First-principles data

| crystal | symmetry | system | functional | result |
|---|---|---|---|---|
| InCl | Cmcm | -0.75% biaxial strain in the (001) plane | PBEsol | lowest ω_opt(Γ) (< 0 if imaginary) 24.52 cm-1 |
| TaIrAl intermetallic | P-62m, No. 189 | - | PBEsol | lowest ω_opt(Γ) (< 0 if imaginary) 98.83 cm-1; phonon-limited basal-plane resistivity at 300 K 69.78 μΩ-cm; phonon-limited resistivity along the c axis at 300 K 42.09 μΩ-cm; λ_e-ph 0.443; conduction-electron mean free path at 300 K 4.322 nm |
| CsTlZrF6 | P312 | - | r²SCAN | lowest ω_opt(Γ) (< 0 if imaginary) -34.88 cm-1; ⟨ε_∞⟩ 2.140; long-wavelength refractive index n_∞ averaged over polarisation directions 1.463; refractive index difference n_e − n_o -0.079 |
| ordered Y2Se1.5S1.5 | Pmc2_1, No. 26 | - | PBEsol | lowest ω_opt(Γ) (< 0 if imaginary) 49.09 cm-1 |
| Ir4NiSi2 | R-3m | +4.5% biaxial strain in the (0001) plane | HSE06 | lowest ω_opt(Γ) (< 0 if imaginary) 82.64 cm-1 |
| La2In2O2Se3S | Pmc2_1, No. 26 | - | SevenNet-0 (machine-learned potential) | lowest ω_opt(Γ) (< 0 if imaginary) -58.90 cm-1 |
| Ba2LaSbO6 | Fm-3m | - | PET-OMat-S (machine-learned potential) | lowest ω_opt(Γ) (< 0 if imaginary) -97.82 cm-1 |
| calcium magnesium copper arsenide (Ca3Mg2Cu2As4) | P-3m1, No. 164 | - | r²SCAN | lowest ω_opt(Γ) (< 0 if imaginary) 62.19 cm-1 |